According to DFT (r2SCAN), a Zn atom (neighbours O at 1.93, 1.98, 2.05 and 2.12 Å; nearest metal Zn at 2.60 Å; 4.77 Å from the defect) at an O vacancy holding one H (charge 0; as H on metal; the missing O was bonded to 1 Ga and 2 Zn; nearest metals Ga at 1.7 Å, Zn at 2.0 Å, Zn at 2.1 Å, Ga at 2.9 Å and Zn at 3.3 Å) in amorphous Ga-Zn oxide (Ga:Zn = 1:1) (remark: not checked against measurements; a learned potential made the glass; it may ionize in a larger cell; the isotropic part lacks core polarization; this form is never the stable one in HSE06) has a ⁶⁷Zn isotropic hf coupling of 23.7 MHz, a smallest-magnitude principal value of the ⁶⁷Zn hyperfine tensor of 23.3 MHz, an intermediate-magnitude principal component of the zinc-67 hyperfine interaction of 23.5 MHz and a largest-magnitude ⁶⁷Zn A-tensor principal component of 24.3 MHz.

At the PBE0-D3(BJ)//ωB97X-D3(BJ) level, the gas-phase conversion of TiF4 to Ti(CH3S)F3 via protonolysis by CH3SH with release of HF (remark: the same calculation in ωB97M-V missed its lab check on activation energies; the saddle lies below the separated products) shows an enthalpy of the singlet transition state relative to the separated reactants at 298 K of 62.3 kJ mol⁻¹.

At the TASK level, an interstitial H atom close to the interface of amorphous HfO2 with single-layer WSe2 (0.3 Å from interface 2 on the monolayer WSe2 side, q = +1: bonded to 1 O, q = -1: bonded to 1 Se) (remark: one site in one model; one charge is only metastable; includes a wider rearrangement of the stack; the defect moves or rebonds away from this site; its depth differs with its charge; the same calculation in HSE06 missed its lab check) shows a CTL (+1/-1) referenced to the VBM of single-layer WSe2 of 2.36 eV.

According to r2SCAN molecular dynamics, one impact of a neutral 50 eV Ar atom on bare Si0.5Ge0.5(100), with buckled dimers (p(2×2)) (incident at 55° from the normal, on a line that passes 1.65 Å from Ge at the top and 1.99 Å from Ge 1.5 Å below the top, slab at 0 K, depths below the host's highest atom, negative above it) (remark: one trajectory, not a mean) has a r(projectile–nearest atom) at t = 0.8 fs of 3.86 angstrom, a r(projectile–nearest atom) at t = 5 fs of 3.28 angstrom, a r(projectile–nearest atom) at t = 9.2 fs of 2.74 angstrom, a r(projectile–nearest atom) at t = 13.4 fs of 2.27 angstrom, a r(projectile–nearest atom) at t = 17.8 fs of 1.93 angstrom and a r(projectile–nearest atom) at t = 22.2 fs of 1.83 angstrom.